First-principles data

According to r2SCAN+rVV10, C₆Ta₅Ti [Pmmm, No. 47] has a density of states within about 0.4 eV of the Fermi level of 0.296 states/eV per atom.
At the DFT (PBEsol) level, Cu₁₂SbSn₃ [Pmm2, No. 25] (lattice parameters set to Ag₁₂Sn₃Sb values) shows a density of states within about 0.4 eV of the Fermi level of 0.338 states/eV per atom.
At the r2SCAN meta-GGA level, Al3B5As8 [Cm] shows a density of states within about 0.4 eV of the Fermi level of 0.064 states/eV per atom.
According to DFT-LDA, C₃Ge₃PbSi₅ [P3m1, No. 156] has a density of states within about 0.4 eV of the Fermi level of 0.159 states/eV per atom.
According to r2SCAN meta-GGA, InP₆Sc₂Y₃ [P3m1, No. 156] has a density of states within about 0.4 eV of the Fermi level of 0.116 states/eV per atom, a shear modulus (Hill average) of 53.97 GPa, a Young's modulus (Hill average) of 135.6 GPa, an elastic constant C11 of 169.6 GPa, an elastic constant C12 of 51.73 GPa and an elastic constant C13 of 57.74 GPa.
According to DFT (PBEsol), Ba₃O₇OsZr [I4mm, No. 107] (lattice parameters set to Sr₃ZrOsO₇ values) has a density of states within about 0.4 eV of the Fermi level of 0.268 states/eV per atom, a spin polarisation near the Fermi level of -0.21 % and a largest spin moment on one atom of 0.069 μB.
According to DFT (PBE), Co₇Pd₆Pt [P4/mmm, No. 123] has a density of states within about 0.4 eV of the Fermi level of 1.182 states/eV per atom, a spin polarisation near the Fermi level of -72.17 % and a largest spin moment on one atom of 1.906 μB.
At the DFT (PBEsol) level, SnSiGe2 [P31m] (+3% biaxial strain in the (0001) plane, other dimensions held) shows a density of states within about 0.4 eV of the Fermi level of 0.109 states/eV per atom, an energy relative to the unstrained cell of 19.79 meV/atom and a mean in-plane stress, positive in tension of 4.138 GPa.
At the BLYP level, CHf₃N₂ [P2₁/m, No. 11] shows a density of states within about 0.4 eV of the Fermi level of 0.258 states/eV per atom.
At the r2SCAN+SOC level, HfZr2Ta3N6 [Pmm2] (+0.5% biaxial strain in the (010) plane) shows a density of states within about 0.4 eV of the Fermi level of 0.351 states/eV per atom.
At the rev-vdW-DF2 level, Ge₂Sc₄Se₃Te₅ [R3m, No. 160] shows a density of states within about 0.4 eV of the Fermi level of 0.227 states/eV per atom.
At the r2SCAN meta-GGA level, Ni5AuZn6 [Pmmm] (+3% biaxial strain in the (100) plane, other dimensions held) shows a density of states within about 0.4 eV of the Fermi level of 0.356 states/eV per atom.
At the AM05 level, AlC₄SiZr₆ [P6̄m2, No. 187] shows a density of states within about 0.4 eV of the Fermi level of 0.293 states/eV per atom.
According to vdW-DF, Hf3Zr2Se6Te4 [P3m1] has a density of states within about 0.4 eV of the Fermi level of 0.216 states/eV per atom.
According to MS2, TiNbVN3 [P3m1] has a density of states within about 0.4 eV of the Fermi level of 0.447 states/eV per atom.
At the PBE+rVV10L level, VZr [Pm3̄m, No. 221] (ε_[001] = +1.2%, uniaxial) shows a density of states within about 0.4 eV of the Fermi level of 1.145 states/eV per atom, a largest spin moment on one atom of 1.947 μB, an energy relative to the unstrained cell of 0.689 meV/atom and a uniaxial stress, positive in tension of 0.990 GPa.